Computed values

Within r2SCAN+rVV10, an unsupported 6-cation-layer (001) slab cleaved from ferroelectric o-ZrO₂ (Pca21) (c-axis polar slab, 1×2 periodicity, 2 × (OH⁻ on the positive, H⁺ on the negative face), 1 Ta_Zr and 1 N_O per 53 Å² cell, dopants in the top cation layer of the P+ surface) (remark: not checked against measurements; includes a lasting rearrangement of the host) is found to have a min. Ta–N dist. of 2.13 angstrom and a mean change in the vectors of bonds distant from the dopant sites of 0.02 angstrom.